{"compound": "monoclinic HfO2", "space_group": "P21/c", "system": "interstitial Co, charge +3, spin 1, about Ci symmetry, nucleus: Hf with 7 O at 2.02 to 2.22 Å and 1 Co at 2.59 Å, 2.59 Å from the atom with the most spin, mean of 2 alike", "method": "r2SCAN on HSE06 geometries", "integrated spin magnetization in the atom's Voronoi volume [electrons]": -0.002}
{"compound": "diamond cubic Si", "space_group": "Fd-3m", "system": "interstitial Ti, charge +2, spin 1, about C3v symmetry, nucleus: Si with 4 Si at 2.35 to 2.36 Å, 5.95 Å from the atom with the most spin, mean of 3 alike", "method": "PBEsol on HSE06 geometries", "integrated spin magnetization in the atom's Voronoi volume [electrons]": 0.004}
{"compound": "4H-silicon carbide", "system": "boron substituting for silicon (B_Si), 4H polytype, charge 0, spin 1/2, on the hexagonal site of Si, about Cs symmetry, nucleus: Si with 4 C at 1.86 to 1.89 Å, 1.86 Å from the atom with the most spin", "method": "PBEsol on HSE06 geometries", "integrated spin magnetization in the atom's Voronoi volume [electrons]": 0.008}
{"compound": "α-quartz silicon dioxide", "space_group": "P3221, No. 154", "system": "defect pair of phosphorus substituting for silicon and boron substituting for silicon (P_Si–B_Si), charge -1, spin 1/2, about C1 symmetry, nucleus: P with 4 O at 1.60 to 1.75 Å, part of the defect and with the most spin", "method": "DD-PBE0 on HSE06 geometries", "remark": "this charge is never the stable one", "integrated spin magnetization in the atom's Voronoi volume [electrons]": 0.524}